First-principles data

[PBEsol] Zr₃Au₂In (P4/mmm, No. 123), titanium-on-zirconium substitution (next to 4 Au, 4 In and 4 Zr), site fraction 1/12: substitution energy = 0.4 eV
[rev-vdW-DF2] PbCd3Se2Te2 (Cm), Bi substituting for Te (next to 4 Cd), 1 in 8 (remark: doubtful: it includes the strain energy of another functional's geometry): substitution energy = 1.5 eV
[r2SCAN+rVV10+SOC] fluorite-type PtSn₂ (Fm-3m, No. 225), niobium-on-tin substitution, site fraction 1/16 (remark: doubtful): substitution energy = 0.0 eV
[PBEsol] monoclinic Nb₆C₅, silver-on-niobium substitution (site 2 of 2), site fraction 1/18: substitution energy = 4.8 eV
[WC] Ga₇P₆As (Cm, No. 8), tellurium-on-phosphorus substitution (site 4 of 6), site fraction 1/12 (remark: doubtful: it includes the strain energy of another functional's geometry): substitution energy = 1.3 eV
[SevenNet-0 (machine-learned potential)] Sc₂SbS (R-3m, No. 166), tellurium-on-sulfur substitution, site fraction 1/7: substitution energy = 1.3 eV
[HSE06] Ca₂PdAl₃ (R-3m, No. 166), gallium-on-aluminum substitution, site fraction 1/12: substitution energy = -0.2 eV
[MACE-MPA-0 (machine-learned potential)] MgAgSb (I-4c2), Cd substituting for Ag (9-fold site), 1 in 8 (remark: doubtful: a label or description may not fit the structure that was computed): substitution energy = 0.3 eV
[PBEsol] CaGa₄O₇ (C2/c, No. 15), rhodium-on-gallium substitution (site 2 of 2), site fraction 1/8: substitution energy = 5.5 eV
[r2SCAN+D3(BJ)-ATM] Mg₂Sn₂GeO₈ (C2/m, No. 12), silicon-on-tin substitution, site fraction 1/4: substitution energy = -3.4 eV
[r2SCAN+D3(BJ)-ATM] W2TiMoSe8 (Cm), Zr substituting for W (site 2 of 2), 1 in 4 (remark: doubtful: it includes the strain energy of another functional's geometry): substitution energy = -1.3 eV
[PET-OMat-S+D3(BJ) (machine-learned potential)] Re₂SSe₃ (P-1, No. 2), antimony-on-selenium substitution (site 2 of 3), site fraction 1/18: substitution energy = 1.5 eV
[HSE06] MgRh₂ (Fd-3m, No. 227), calcium-on-magnesium substitution, site fraction 1/8: substitution energy = -0.4 eV
[PBEsol] rhombohedral KNbO₃, selenium-on-niobium substitution, site fraction 1/9: substitution energy = 8.6 eV
[HSE06] HMnOCl (Cmc2₁, No. 36), iron-on-manganese substitution, site fraction 1/8: substitution energy = 0.9 eV
[OFR2] Cu₃NbS₃Se (R3m, No. 160), arsenic-on-selenium substitution, site fraction 1/4 (remark: doubtful: it includes the strain energy of another functional's geometry): substitution energy = 1.7 eV
[PET-OMat-S (machine-learned potential)] Mg₂GeO₄ (Fd-3m, No. 227), cadmium-on-magnesium substitution, site fraction 1/16: substitution energy = 4.2 eV
[r2SCAN] Ba₂CoZnN (P4/mmm, No. 123), magnesium-on-cobalt substitution, site fraction 1/6: substitution energy = 0.3 eV
[r2SCAN] TaPd (P4/nmm, No. 129), lithium-on-palladium substitution, site fraction 1/16: substitution energy = 1.4 eV
[PBEsol] Sr2CoNbO6 (Fm-3m), Sn substituting for Co, 1 in 4 (remark: doubtful: two programs disagree under PBEsol): substitution energy = -0.9 eV
[r2SCAN+SOC] Mg₂ZrIr₃ (P2/m, No. 10), hafnium-on-zirconium substitution, site fraction 1/8 (remark: doubtful: it includes the strain energy of another functional's geometry): substitution energy = -0.3 eV
[r2SCAN] Rb2LiAs (Cmcm), Cd substituting for Li, 1 in 8 (remark: doubtful): substitution energy = 0.9 eV
[r2SCAN+rVV10] MnBiNbO₅ (P1, No. 1), lead-on-bismuth substitution, site fraction 1/4: substitution energy = -0.3 eV
[r2SCAN] KNaNb2O6 (Pm), Li substituting for K, 1 in 4: substitution energy = 0.3 eV